Calculated properties

[r²SCAN] AgAlMg₂Se₄ (I4̄2m): density = 4.07 g/cm³, energy above competing phases = -1 meV/atom, cohesive energy = 3.61 eV/atom
[r²SCAN] Ca₂P₂Se₆ (P2₁/c): density = 4.04 g/cm³, energy above competing phases = -83 meV/atom, cohesive energy = 3.67 eV/atom
[r²SCAN] Mn6GeSi (P4/mmm): density = 7.19 g/cm³, energy above competing phases = 0 meV/atom, cohesive energy = 3.71 eV/atom, states at Fermi level = 0.43 per eV per atom
[r²SCAN] forsterite (Mg2SiO4) (Pnma): density = 3.23 g/cm³, energy above competing phases = -28 meV/atom, cohesive energy = 5.86 eV/atom; vs experiment: density 3.2 g/cm³ (forsterite)